Simulation summary

| Compound | Space group | Case | Theory | Remark | Result |
|---|---|---|---|---|---|
| Sc4TaNbCo6 | I4/mmm | - | SevenNet-0 (machine-learned potential) | - | volume 15.0 Å³ per atom |
| LiMgPdSn | P-42m | - | DFT (PBEsol) | - | energy of formation -0.56 eV per atom |
| SrCa₂MoN₄ | Pmn2₁ | 4 GPa | hybrid DFT (HSE06) | - | calculated smallest direct gap 3.852 eV |
| V2ZrTaW4Si4 | Amm2 | - | DFT (PBEsol) | - | bulk modulus 236 GPa |
| Na₂ScRuO₆ | P4/mmm | P4/mmm atomic arrangement with 33% mixed pairs | PBEsol+DMFT | - | largest lasting moment of a d shell in the paramagnet 0.635 μB; largest instantaneous moment of a d shell 1.746 μB; mass enhancement of the quasiparticles 1.271 |
| TaCoNi2 | P4/mmm | - | DFT (PBEsol) | without LO-TO splitting | top optical phonon 265 cm⁻¹ |
| Na2TiF6 | P-31m | - | DD-r²SCANH | - | calculated smallest direct gap 10.67 eV |
| Y₂RuZnC | P4/mmm | - | PBEsol+DMFT | - | calculated band gap 0.00 eV |
| Ru₄NiPt₃Al₈ | I4/mmm | - | r²SCAN-L | - | density of states within about 0.4 eV of the Fermi level 0.215 states/eV per atom |
| Hg₂Zn₃Se₄Te | R3m | - | SevenNet-l3i5 (machine-learned potential) | - | shear modulus (Hill average) 16.74 GPa; Young's modulus (Hill average) 44.99 GPa; elastic constant C11 72.91 GPa; elastic constant C12 35.90 GPa; elastic constant C13 32.23 GPa; elastic constant C33 86.85 GPa |
| Cu₂Sc₂Se₂TeS | P1 | cell parameters taken from Cu₂Al₂Se₂TeS | hybrid DFT (HSE06) | - | calculated smallest direct gap 2.027 eV |
| ScAl₆GaN₈ | P3m1 | uniaxial strain ∥ [0001]: +3.6%, transverse dimensions constant | hybrid DFT (HSE06) | - | calculated smallest direct gap 4.222 eV; median energy of the optical transitions 9.438 eV |